Simulation summary

CrB-type tungsten monoboride | RPBE + Boltzmann transport (remark: the same calculation in r2SCAN missed its lab check) | phonon-limited electron mean free path at 295 K along the a axis, calculated as ρλ divided by the phonon-limited resistivity 4.76 nm | electron mean free path λ along b at 295 K, from the ρλ product and the phonon-limited resistivity 5.51 nm | phonon-limited electron mean free path at 295 K along the c axis, calculated as ρλ divided by the phonon-limited resistivity 4.49 nm | current-weighted electron MFP along a at 295 K 5.19 nm | current-weighted electron mean free path along the b axis at 295 K 6.11 nm | λe along c (current-weighted, T = 295 K) 5.31 nm
NiSi (Pmmn), with the a axis shorter than b | r²SCAN + Boltzmann transport (remark: this method missed its lab check) | phonon-limited electron mean free path at 295 K along the a axis, calculated as ρλ divided by the phonon-limited resistivity 12.7 nm | electron mean free path λ along b at 295 K, from the ρλ product and the phonon-limited resistivity 14.6 nm | phonon-limited electron mean free path at 295 K along the c axis, calculated as ρλ divided by the phonon-limited resistivity 16.2 nm | current-weighted electron MFP along a at 295 K 14.2 nm | current-weighted electron mean free path along the b axis at 295 K 16.3 nm | λe along c (current-weighted, T = 295 K) 17.6 nm